Simulation summary

## YLuO3 (0001) (#148), 9.9 Å film
HSEsol results
calculated E_g^dir: 3.859 eV

## HgF2 (mercuric fluoride) (#225), (110) surface, 3.9 Å film
r2SCAN results
calculated E_g^dir: 2.006 eV

## Sb6S2Se2Te5 (#12), 2D sheet, 1 layer
rVV10 results
calculated E_g^dir: 0.785 eV

## KMgSbCl6 (#149)
HSE06 results
calculated E_g^dir: 4.379 eV